| Compound | Space group | System | Theory | Remark | Result |
|---|---|---|---|---|---|
| Hf2Ag | I4/mmm | - | AM05 | - | calculated band gap 0.0 eV |
| AgCuCoSn | Pmm2, no. 25 | +3% [010]/[100] shear strain | GGA-PBE | - | D(E) averaged from about 0.2 eV below to about 0.2 eV above E_F 0.471 states/eV per atom |
| FeTaS4 | P-6m2 | +4.5% biaxial strain in the (0001) plane | DFT-LDA | - | D(E) averaged from about 0.2 eV below to about 0.2 eV above E_F 0.751 states/eV per atom; degree of spin polarisation around E_F -21.20 %; largest atomic spin magnetic moment 1.519 μ_B |
| HfWO₅ | Pm, no. 6 | ε_biax = -2% in the (001) plane | GGA-PBEsol | - | elastic strain energy 11.91 meV per atom; average of the two in-plane principal stresses (tension taken as positive) -6.722 GPa |
| Mg2SSe | P-4m2 | +1.6% uniaxial strain along [001] | SevenNet-l3i5 (machine-learned potential) | - | elastic strain energy 0.587 meV per atom; uniaxial stress (tension positive) 0.486 GPa |
| Co₄InBi | P6̄m2, no. 187 | at 6 GPa | SCAN | doubtful: the cells may be in different spin or electronic states, so their differences needn't come from the stated change | D(E) averaged from about 0.2 eV below to about 0.2 eV above E_F 0.722 states/eV per atom; degree of spin polarisation around E_F -42.43 %; largest atomic spin magnetic moment 1.569 μ_B |
| ordered Sn₀.₇₅Ge₀.₂₅S₂ | P2/m, no. 10 | in the unit cell of Sn₃GeSe₈ | HSE06 hybrid DFT | - | calculated lowest direct bandgap 1.533 eV |
| ordered Mg₀.₆Zn₀.₄O | R3̄m, no. 166 | ε_[11̄00] = -3%, uniaxial | rigid-ion Morse (force field) | - | elastic strain energy 7.351 meV per atom; uniaxial stress (tension positive) -8.431 GPa |